Cl2O4 in P21 by rev-vdW-DF2 -> theoretical band gap 2.48 eV
orthorhombic NiK$_{2}$As$_{2}$ in Cmcm by DFT (r2SCAN) -> density 3.61 g/cm³, cohesive energy 2.95 eV/atom
NaMnGa2As in P4/nmm by DFT-PBE -> theoretical band gap 0.00 eV
rhombohedral TaFeCa$_{2}$O$_{6}$ in R3 by r2SCAN+U -> largest atomic moment 3.99 μB, magnetisation 0.00 T, lead of parallel spins over the best other order -16.5 meV per magnetic atom
hexagonal Mo$_{2}$NbCsS$_{6}$ in P$\bar{6}$ by r2SCAN+rVV10 -> density 4.20 g/cm³, energy above competing phases 68 meV/atom, cohesive energy 5.00 eV/atom
rhombohedral La$_{3}$SbO$_{3}$F$_{3}$ in R$\bar{3}$m by r2SCAN+D4 -> density 5.90 g/cm³, energy above competing phases 39 meV/atom
orthorhombic Pd$_{2}$Cs$_{2}$Se$_{5}$ in Fmmm by HSEsol -> net magnetic moment 0.00 μB per atom
cubic Bi$_{4}$Pd$_{3}$Sm$_{3}$ in I$\bar{4}$3d, compare: mixture by LDA against the same mixture -> energy in LDA above the mixture of its competing phases 63 meV per atom
rhombohedral Mo$_{3}$Mg$_{2}$BaO$_{12}$ in R$\bar{3}$c, gap: HSE06, wavelength: 325, thickness: 500 by r2SCAN+U with independent particles and HSE06's gap -> spread of the onset of absorption between polarisations 0.11 eV, absorption coefficient at 325 nm 0.00 per μm, limiting solar efficiency of a film 500 nm thick 0.0 %, electronic permittivity by independent particles 3.27, Abbe number 31.6
orthorhombic ThYNaS$_{4}$ in I2$_{1}$2$_{1}$2$_{1}$, treated as non-magnetic by DFT (r2SCAN) -> volume 21.7 Å³ per atom
trigonal Ag$_{4}$KI$_{5}$ in P3m1 by HSEsol -> theoretical band gap 2.02 eV
antiperovskite Sc3AlC in Pm-3m by DFT (r2SCAN) -> shear modulus 90 GPa, Young's modulus 211 GPa
tetragonal SnMn in P4/mmm by DFT (r2SCAN) -> largest atomic moment 4.05 μB, magnetisation 0.00 T, size of the spin polarisation at Fermi level 0.0 %, lead of parallel spins over the best other order -201.2 meV per magnetic atom
monoclinic IrCoLu$_{2}$O$_{6}$ in P2$_{1}$/c by r2SCAN+U -> density 10.39 g/cm³, energy above competing phases 52 meV/atom
orthorhombic EuLi$_{2}$Ge in Pmmn by DFT (r2SCAN) -> density 4.49 g/cm³, energy above competing phases -19 meV/atom, cohesive energy 2.79 eV/atom, states at Fermi level 0.39 per eV per atom
hexagonal ZnNiY in P6$_{3}$/mmc by DFT (r2SCAN) -> volume 18.3 Å³ per atom